First-principles data

[PET-OMAD-S (machine-learned potential)] Sn4S5Se3 (Cm), Cm order with 50% unlike pairs (remark: doubtful: it includes the strain energy of another functional's geometry): total energy with respect to the Cm configuration with 33% unlike-atom pairs = -4.085 meV atom⁻¹